DFT results

- SiOCH, modeled as methylated amorphous SiO2 with 2.8 Si-CH3 and 1.4 OH per nm², reaction O-H* + Ti(NMe2)4 → O-Ti(NMe2)3* + HNMe2 (Ti(NMe2)4 = tetrakis(dimethylamido)titanium), surface cell area 1.45 nm², p = 10 Pa: transition-state theory on rev-vdW-DF2//r2SCAN+rVV10 (remark: this method missed its lab check on sticking probabilities; an upper limit; no saddle was found; one patch of a glass that a learned potential made; the slab may have a lower form) log10 of the site-normalized net reaction rate in s⁻¹ at 150 °C, with competing channels neglected 4.2, log10 of the site-normalized net reaction rate in s⁻¹ at 250 °C, with competing channels neglected 4.2, log10 of the site-normalized net reaction rate in s⁻¹ at 350 °C, with competing channels neglected 4.1, log10 of the site-normalized net reaction rate in s⁻¹ at 450 °C, with competing channels neglected 4.1
- bare (0001) face of ruthenium, reaction Hf(NMe2)4 → Hf(NMe2)3* + NMe2* (Hf(NMe2)4 = tetrakis(dimethylamido)hafnium) at a full inhibitor layer of butanoic acid (bound by nPrCOOH → C4H7O2* + ½ H2; 6.3 per nm²), less one molecule per cell,, surface cell area 1.57 nm², p = 10 Pa: transition-state theory on optB88-vdW//r2SCAN+rVV10 (remark: not checked against measurements; from a constrained structure, not a true saddle; the final products' energy is unknown; with estimated vibrations) log10 of the site-normalized net reaction rate in s⁻¹ at 150 °C, with competing channels neglected -53.9, log10 of the site-normalized net reaction rate in s⁻¹ at 250 °C, with competing channels neglected -44.9, log10 of the site-normalized net reaction rate in s⁻¹ at 350 °C, with competing channels neglected -38.7
- a-HfO2 with an OH site density of 6.7 sites/nm², reaction O-H* + HfCp(OMe)3 → O-Hf(OMe)3* + CpH (HfCp(OMe)3 = (cyclopentadienyl)trimethoxohafnium) at a full inhibitor layer of bis(dimethylamino)dimethylsilane (bound by SiMe2(NMe2)2 + H* → SiC4H12N* + C2H7N; 1.7 per nm²), less one molecule per cell,, surface cell area 1.19 nm², p = 10 Pa: transition-state theory on rev-vdW-DF2//r2SCAN+rVV10 (remark: not checked against measurements; a higher saddle may lie on the way; one patch of a glass that a learned potential made; with estimated vibrations) log10 of the site-normalized net reaction rate in s⁻¹ at 150 °C, with competing channels neglected -1.9, log10 of the site-normalized net reaction rate in s⁻¹ at 250 °C, with competing channels neglected -2.9, log10 of the site-normalized net reaction rate in s⁻¹ at 350 °C, with competing channels neglected -3.6
- bare (110) face of tungsten, reaction [C3H7O]* + Hf(NMe2)4 → NMe2* + [C3H7O]Hf(NMe2)3 (Hf(NMe2)4 = tetrakis(dimethylamido)hafnium) at a full inhibitor layer of isopropanol (bound by iPrOH → C3H7O* + ½ H2; 4.0 per nm²), less one molecule per cell,, surface cell area 1.48 nm², p = 10 Pa: transition-state theory on rev-vdW-DF2//r2SCAN+rVV10 (remark: not checked against measurements; from a constrained structure, not a true saddle; with estimated vibrations) log10 of the site-normalized net reaction rate in s⁻¹ at 150 °C, with competing channels neglected -17.2, log10 of the site-normalized net reaction rate in s⁻¹ at 250 °C, with competing channels neglected -15.2, log10 of the site-normalized net reaction rate in s⁻¹ at 350 °C, with competing channels neglected -13.8
- amorphous Si3N4 surface with 4.3 NH2 nm⁻² and 4.3 NH nm⁻², reaction N-H* + HfCl4 → N-HfCl3* + HCl at a full inhibitor layer of butylamine (bound by BuNH2 → C4H11N*; 1.7 per nm²), less one molecule per cell,, surface cell area 1.16 nm², p = 10 Pa: transition-state theory on rev-vdW-DF2//r2SCAN+rVV10 (remark: not checked against measurements; from a constrained structure, not a true saddle; its edge-sharing tetrahedra may be unusually reactive; one patch of a glass that a learned potential made; the products lie above the transition state; the slab has a lower form; with estimated vibrations) log10 of the site-normalized net reaction rate in s⁻¹ at 150 °C, with competing channels neglected -2.8, log10 of the site-normalized net reaction rate in s⁻¹ at 250 °C, with competing channels neglected 0.9, log10 of the site-normalized net reaction rate in s⁻¹ at 350 °C, with competing channels neglected 3.3
- bare (100) face of TiN, reaction Ru(EtCp)(dmpd) → Ru(EtCp)* + dmpd* (Ru(EtCp)(dmpd) = (2,4-dimethylpentadienyl)(ethylcyclopentadienyl)ruthenium) at a full inhibitor layer of pyridine (bound by pyridine → C5H4N* + ½ H2; 4.5 per nm²), surface cell area 1.78 nm², p = 10 Pa: transition-state theory on r2SCAN+rVV10 (remark: not checked against measurements; from a constrained structure, not a true saddle; its electronic state is in doubt; the final products' energy is unknown; with estimated vibrations) log10 of the site-normalized net reaction rate in s⁻¹ at 150 °C, with competing channels neglected -100.3, log10 of the site-normalized net reaction rate in s⁻¹ at 250 °C, with competing channels neglected -81.5, log10 of the site-normalized net reaction rate in s⁻¹ at 350 °C, with competing channels neglected -68.6
- Mo(110), with half a layer of O in threefold hollows (2×1), reaction BuSH → SBu* + H* (by S-H scission, with the H going to the surface's O; BuSH = butanethiol), 1.12 nm² cell, gas at 10 Pa: transition-state theory on rev-vdW-DF2//r2SCAN+rVV10 (remark: this method missed its lab check on sticking probabilities; the product can fall back, so it assumes a further step that takes 1 s) log10 of the site-normalized net reaction rate in s⁻¹ at 150 °C, with competing channels neglected 2.9, log10 of the site-normalized net reaction rate in s⁻¹ at 250 °C, with competing channels neglected 0.5, log10 of the site-normalized net reaction rate in s⁻¹ at 350 °C, with competing channels neglected -1.8, log10 of the site-normalized net reaction rate in s⁻¹ at 450 °C, with competing channels neglected -3.4
- a-Al2O3 with an OH site density of 7.2 sites/nm², reaction [C4H10O3P]* + Mo(CO)6 → [C4H10O3P]Mo(CO)5* + CO at a full inhibitor layer of butylphosphonic acid (bound by BuPO3H2 + OH* → PC4H10O3* + H2O; 5.4 per nm²), less one molecule per cell,, surface cell area 1.11 nm², p = 10 Pa: transition-state theory on rev-vdW-DF2//r2SCAN+rVV10 (remark: not checked against measurements; no saddle was found; one patch of a glass that a learned potential made; the products lie above the transition state; the reference layer relaxed to a lower form; the slab has a lower form; with estimated vibrations) log10 of the site-normalized net reaction rate in s⁻¹ at 150 °C, with competing channels neglected -17.4, log10 of the site-normalized net reaction rate in s⁻¹ at 250 °C, with competing channels neglected -14.1, log10 of the site-normalized net reaction rate in s⁻¹ at 350 °C, with competing channels neglected -11.8